## Ba9B60O20 (space group P21)
r2SCAN meta-GGA results
elastic shear modulus: 133 GPa
Young's modulus (Y): 309 GPa

## AgCo(SeO3)2 (space group P21/c)
r2SCAN+U results
elastic shear modulus: 37 GPa
Young's modulus (Y): 95 GPa

## Fe2Ni3Mg6O12 (space group C2/m)
r2SCAN+U results
elastic shear modulus: 112 GPa
Young's modulus (Y): 275 GPa

## MnCoPt (space group Cm)
r2SCAN meta-GGA results
elastic shear modulus: 49 GPa
Young's modulus (Y): 130 GPa

## Ni2Pd3 (space group R-3m)
GGA-PBEsol results
elastic shear modulus: 82 GPa
Young's modulus (Y): 217 GPa

## ReTi2LaBaKO9 (space group P4mm)
r2SCAN+U results
elastic shear modulus: 110 GPa
Young's modulus (Y): 277 GPa

## Hf5C4O (space group C2/m)
r2SCAN meta-GGA results
elastic shear modulus: 184 GPa
Young's modulus (Y): 440 GPa

## Al2La (space group P42/mmc)
r2SCAN meta-GGA results
elastic shear modulus: 48 GPa
Young's modulus (Y): 116 GPa